DFT results

amorphous SiO2 on an amorphous InGaZnO4 substrate, Si atom (bonded to 3 O at 1.55 to 1.56 Å; 5.0 Å from the defect's centre; 1.7 Å into the amorphous SiO2 from the interface) at an O vacancy with added H (charge +3; 1.2 Å into the amorphous InGaZnO4 from the interface) in a stack / HSE06 ΔSCF (remark: atoms' shifts narrowly missed their lab check; one small model of the interface; includes a wider rearrangement of the stack; atoms move off their sites; the passivant doesn't stay bonded at the defect; the frozen core made Si's shifts 12% too large in test molecules) / XPS binding-energy shift of Si 2p from the same atom's defect-free value 2.46 eV
bare Pnma-NiSi(010) (shortest cell edge along b), Se atom (bonded to 2 H, and to Ni of the surface) of intact adsorbed H2Se, surface concentration Γ = 0.89 nm⁻² / r2SCAN ΔSCF on r2SCAN+rVV10 geometries (remark: not checked against measurements; the thin slab distorts; the surface is metastable, as it has a lower form; at best metastable, as a reacted form is lower) / ΔEB(Se 3d5/2) relative to Se bound to 2 H in H2Se(g), with the adsorbate-free work function φ added to the Fermi-referenced EB -1.76 eV / Se 3d5/2 BE shift due to initial-state effects, relative to Se with bonds to 2 H in H2Se vapor, with the adsorbate-free surface's WF added 1.55 eV / Se 3d5/2 binding-energy shift due to final-state effects, relative to selenium bonded to 2 hydrogen atoms in gaseous H2Se, after adding the work function of the surface without adsorbates -3.31 eV
cubic nickel disilicide in Fm-3m, randomly located carbon interstitial defects (C_i), defect-to-lattice-site ratio 5.8:100 / GGA-PBEsol (remark: many defects may have changed form on relaxing; not fully relaxed) / Fermi-level DOS per atom 0.27 states/(eV atom)
superlattice of alternating (111) layers of perovskite SrTiO3 and SrHfO3, stress-free P21/c phase, 1/3 cation-plane repeat, referred to the pseudocubic cell with a ≤ b ≤ c / GGA-PBEsol (remark: the same calculation in r2SCAN+rVV10 missed its lab check; omits the quantum motion that keeps real SrTiO3 non-polar) / soft-mode wavenumber along a 125 cm^-1 / soft TO mode frequency for E ∥ b 97 cm^-1 / soft-mode frequency ωs in the c direction 97 cm^-1 / fractional soft-mode contribution to ε_ion along a 0.18 / ratio of the soft-mode dielectric strength to the ionic permittivity along b 0.10 / soft-mode fraction of the ionic dielectric tensor component ε_ion,cc 0.10
gallium nitride, Mn at the Ga position, charge -1, spin 5/2, about C3v symmetry, nucleus: Ga with 4 N at 1.91 to 1.96 Å, 3.18 Å from the atom with the most spin, mean of 3 alike / PBEsol on HSE06 geometries / CQ(⁶⁹Ga) -9.85 MHz / N↑ − N↓ in the atom's Voronoi cell 0.010 electrons
interstitial N inside the layer in free-standing monolayer 2H-MoTe2 / HSE (remark: a charge is only barely stable) / ground-state charge for electron chemical potential at midgap 0.00 e / most positive thermodynamically stable charge 1 e / lower limit of the stable charge-state range -1 e
polar o-phase (Pca21) Hf0.5Zr0.5O2 (101) film with 8 layers of metal ions and vacuum on both sides, polar axis c, Hf and Zr in alternate planes, at -3% biaxial strain, bare, faces named by its polarization as cut / LDA on r2SCAN+rVV10 geometries (remark: not checked against measurements) / energy of the corresponding bulk at the same strain with respect to unstrained monoclinic (P21/c) bulk 78.1 meV per cation
clean (110) facet of Mo, reaction Hf(NMe2)4 → C8H23HfN4* + H* (by C-H scission; Hf(NMe2)4 = tetrakis(dimethylamido)hafnium) at a full inhibitor layer of bis(dimethylamino)dimethylsilane (bound by SiMe2(NMe2)2 → SiC6H17N2* + ½ H2; 2.0 per nm²), A = 1.54 nm² per cell / r2SCAN+rVV10 (remark: not checked against measurements; an unconfirmed saddle; the inhibitors move aside, over an unknown barrier) / ETS relative to the separated reactants 1.00 eV / activation barrier from the adsorbed state 1.68 eV / ETS(inhibited) − ETS(uninhibited), each at its best site 4.25 eV